First-principles data

formula & system & theory & remark & quadrupole coupling C_Q of ¹⁷O [MHz] \\
\hline
InGaZnO$_4$ (amorphous) & O atom (bonded to 1 Ga and 2 Zn; 3.99 Å from the defect) at an O vacancy (charge 0; the missing O was bonded to 1 In, 2 Ga and 1 Zn; nearest metals Ga at 1.5 Å, Ga at 1.7 Å, Zn at 2.2 Å, In at 2.4 Å and Ga at 3.5 Å) & HSE06 on r2SCAN geometries & such values missed their lab check; a learned potential made the glass & -4.54 \\